First-principles data

r2SCAN gives NaMg₆Zn₆ (P6/mmm) a volume per atom of 18 Å^3/atom.
r2SCAN gives CmBO3 (P21/m) a volume per atom of 12 Å^3/atom.
r2SCAN predicts that La2Lu2IrAu3 (Pm) has a shear modulus of elasticity of 21 GPa and an elastic modulus of 58 GPa.
r2SCAN+U gives AlCrF₅ (C2/m) a volume per atom of 13 Å^3/atom.
r2SCAN predicts that BaPb₂CoO₅ (I4/mcm) has a volume per atom of 16 Å^3/atom.
evGW0 from r2SCAN predicts that potassium tetrahydridoborate (KBH₄) (P4₂/nmc) has a smallest direct gap from eigenvalue self-consistent GW0 of 10.21 eV.
r2SCAN+rVV10 predicts that Cs₂NaAgBr₆ (I4/m) has a net spin moment of 0.0 μB per atom.
PBE gives LiF₃ (R3̄m) a volume per atom of 12 Å^3/atom.